First-principles data

HgZnSn2Sb4 [I-4], Fe_Sn center (site 2 of 2), 1 in 8 | r²SCAN | unit-cell parameter a 6.398 Å | lattice constant c 12.72 Å | average nearest-neighbor distance at the 4-coordinate dopant site 2.615 Å | per-atom volume change ΔV/V_0 -2.046 %
Sn2Pt2S3Se5 [P3m1], In_Pt center (next to 6 Se), 1 in 6 | rVV10 | unit-cell parameter a 3.821 Å | lattice constant c 22.25 Å | average nearest-neighbor distance at the 6-coordinate dopant site 2.766 Å | per-atom volume change ΔV/V_0 1.581 %
BaSr2RhO5 [Immm], Bi_Rh center, 1 in 4 | r²SCAN | unit-cell parameter a 3.951 Å | unit-cell edge length b 6.010 Å | lattice constant c 11.81 Å | average nearest-neighbor distance at the 6-coordinate dopant site 2.067 Å | per-atom volume change ΔV/V_0 3.212 %
Ir3RhAl6 [P3m1] | r²SCAN | unit-cell parameter a 4.171 Å | lattice constant c 10.24 Å
MgY3O [C2/m] | r²SCAN | unit-cell parameter a 6.838 Å | unit-cell edge length b 6.838 Å | lattice constant c 4.835 Å
Co5Pt2 [C2/m] | GGA-PBEsol | unit-cell parameter a 8.121 Å | unit-cell edge length b 3.602 Å | lattice constant c 5.761 Å | mass density 13.64 g/cm^3 | average distance from each atom to its closest neighbor 2.524 Å | cell angle beta (conventional cell) 98.47 degrees
CsTlZn2Sb2 [P-3m1] | r²SCAN | unit-cell parameter a 4.537 Å | lattice constant c 11.08 Å
post-perovskite MgGeO3 [Cmcm] | HSE06 | unit-cell parameter a 2.805 Å | unit-cell edge length b 9.333 Å | lattice constant c 6.920 Å | mass density 5.314 g/cm^3 | average distance from each atom to its closest neighbor 1.925 Å | mean interatomic distance between germanium and its 6 nearest neighbouring atoms 1.900 Å [experimental value: MgGeO3 (ilmenite, R-3): density 4.97 g/cm³]
YB6 [Pm-3m], W_Y center, 1 in 4 | r²SCAN | unit-cell parameter a 4.092 Å | average nearest-neighbor distance at the 24-coordinate dopant site 3.029 Å | per-atom volume change ΔV/V_0 0.154 %
TiVO4 [Pmma] | GGA-PBEsol | unit-cell parameter a 3.784 Å | unit-cell edge length b 3.704 Å | lattice constant c 9.366 Å | mass density 4.119 g/cm^3 | average distance from each atom to its closest neighbor 1.898 Å | smallest interatomic separation 1.881 Å
RhPtCu2 [P4/mmm] | r²SCAN | unit-cell parameter a 3.847 Å | lattice constant c 3.548 Å
Zr2ZnN [P6_3/mmc], B_N center, 25% B | r²SCAN | unit-cell parameter a 3.306 Å | lattice constant c 14.14 Å | average nearest-neighbor distance at the 6-coordinate dopant site 2.345 Å | per-atom volume change ΔV/V_0 2.641 %